Computed values

monoclinic zirconium oxide [No. 14], F-for-O substitution, charge 0, spin 1/2, on the O site with 3 Zr at a mean 2.09 Å, about C1 symmetry, nucleus: Zr with 7 O at 2.03 to 2.29 Å, 3.95 Å from the atom with the most spin
functional: DD-PBE0 on HSE06 geometries
remark: not checked against measurements
⁹¹Zr quadrupole coupling constant C$_Q$: -27.6 MHz